Calculated properties

r²SCAN gives barium monosilicide [No. 63] a total magnetic moment per atom of 0.00 μB/atom. r²SCAN predicts that fresnoite-type K2V3O8 (remark: the magnetic order is undecided) has a total magnetic moment per atom of 0.08 μB/atom. r²SCAN predicts that LuAuGe [P63mc] has a total magnetic moment per atom of 0.00 μB/atom. r²SCAN gives KSr(CO3)F [P-6m2] a total magnetic moment per atom of 0.00 μB/atom. r²SCAN predicts that the Nb-Pt compound Nb2Pt3 [No. 139] has a total magnetic moment per atom of 0.00 μB/atom. r²SCAN predicts that the La-Hg-Ga compound LaHgGa [No. 186] has a total magnetic moment per atom of 0.00 μB/atom. r²SCAN gives Zr2AlSi (zirconium aluminum silicide) [No. 38] a total magnetic moment per atom of 0.00 μB/atom. r2SCAN+rVV10 gives hexagonal InGaO3 a total magnetic moment per atom of 0.00 μB/atom. r²SCAN predicts that the Fe-Al compound Fe5Al4 [No. 139] has a total magnetic moment per atom of 1.38 μB/atom. r²SCAN predicts that lithium zirconium nitride [No. 164] has a total magnetic moment per atom of 0.00 μB/atom. r²SCAN predicts that the Fe-Ni compound Fe4Ni [No. 166] has a total magnetic moment per atom of 2.42 μB/atom. As measured, Fe0.8Ni0.2 (alloy) has a saturation moment per atom of 2.22 μB. r²SCAN predicts that Na2LiAlF6 [P21/c] has a total magnetic moment per atom of 0.00 μB/atom. r²SCAN gives ZrMnSi (zirconium manganese silicide) [No. 62] a total magnetic moment per atom of 0.00 μB/atom. r²SCAN predicts that CsSbO2 [No. 15] has a total magnetic moment per atom of 0.00 μB/atom. HSE06+D3 predicts that chalcopyrite CuGaTe2 [I-42d] has a total magnetic moment per atom of 0.00 μB/atom. r²SCAN gives Ni5O4(AsO4)2 [No. 2] (remark: the magnetic order is undecided) a total magnetic moment per atom of 0.06 μB/atom.